MGGAC gives a neutral Pd-on-Rh antisite defect (PdRh) (next to 3 In, 1 Pd, 3 Rh and 4 Y) in Y₂Rh₃PdIn₂ (P3m1, No. 156) (32 atoms per supercell) an electronic DOS in a window of about ±0.4 eV centered on the Fermi energy of 0.555 states/eV per atom.

r2SCAN gives a neutral Al-on-In antisite defect (AlIn) in Mg₉In₂Al (P4/mmm, No. 123) (48 atoms per supercell) an electronic DOS in a window of about ±0.4 eV centered on the Fermi energy of 0.384 states/eV per atom.

PBEsol predicts that a neutral Mg-on-Ga antisite (9-fold site) in Mg2Ga5 (I4/mmm) (28-atom cell) has an electronic DOS in a window of about ±0.4 eV centered on the Fermi energy of 0.277 states/eV per atom.

r2SCAN+D3(BJ)-ATM gives CaZn₁₁ (I4₁/amd, No. 141) an electronic DOS in a window of about ±0.4 eV centered on the Fermi energy of 0.179 states/eV per atom.

HSEsol predicts that WSnS4 (P1) has an electronic DOS in a window of about ±0.4 eV centered on the Fermi energy of 0.277 states/eV per atom.

rVV10 predicts that TiMo₄S₈Se₂ (Cm, No. 8) has an electronic DOS in a window of about ±0.4 eV centered on the Fermi energy of 0.320 states/eV per atom.

r2SCAN+rVV10 predicts that In substituting for Mn (12-fold site) in antiperovskite Mn4N (Pm-3m) (1 in 32) has an electronic DOS in a window of about ±0.4 eV centered on the Fermi energy of 0.702 states/eV per atom, a spin polarisation near the Fermi level of -41.96 %, a net spin magnetization integrated over the cell of 106.2 μB and a maximum spin magnetic moment on a single atom of 4.010 μB.

r2SCAN gives a neutral vacancy on the Ge sublattice (VGe) in ThPt₄Ge₁₂ (Im3̄, No. 204) (34 atoms per supercell) an electronic DOS in a window of about ±0.4 eV centered on the Fermi energy of 0.377 states/eV per atom.

HSEsol gives N substituting for O (NO) in La₃BiO (R3̄m, No. 166) (1/9 substitution) an electronic DOS in a window of about ±0.4 eV centered on the Fermi energy of 0.812 states/eV per atom.

r2SCAN predicts that a substitutional vanadium impurity in Al (I4/mmm, No. 139) (1/36 substitution) has an electronic DOS in a window of about ±0.4 eV centered on the Fermi energy of 0.398 states/eV per atom.

r2SCAN predicts that a neutral vacancy on the Ti sublattice (VTi) in Ti₄P₃ (I4̄3d, No. 220) (28 atoms per supercell) has an electronic DOS in a window of about ±0.4 eV centered on the Fermi energy of 0.603 states/eV per atom.

r2SCAN+SOC predicts that Au substituting for Pt (AuPt) (site 3 of 4) in HfPt₉Sn₂ (P4/mmm, No. 123) (1/36 substitution) has an electronic DOS in a window of about ±0.4 eV centered on the Fermi energy of 0.263 states/eV per atom.

HSE06 predicts that a neutral vacancy on the Ni sublattice (VNi) in MgScNi₄ (F4̄3m, No. 216) (24 atoms per supercell) has an electronic DOS in a window of about ±0.4 eV centered on the Fermi energy of 0.514 states/eV per atom.

PBEsol predicts that a neutral Ca-on-Al antisite defect (CaAl) (site 3 of 3) in Ca₂PtPd₃Al₄ (P4̄m2, No. 115) (40 atoms per supercell) has an electronic DOS in a window of about ±0.4 eV centered on the Fermi energy of 0.468 states/eV per atom.

HSE06 predicts that a neutral Pt-on-P antisite in Sc6PtP2Se3 (P-1) (36-atom cell) has an electronic DOS in a window of about ±0.4 eV centered on the Fermi energy of 0.388 states/eV per atom.

HSE06 gives YAgAl₄Ge₂ (R3̄m, No. 166) an electronic DOS in a window of about ±0.4 eV centered on the Fermi energy of 0.186 states/eV per atom.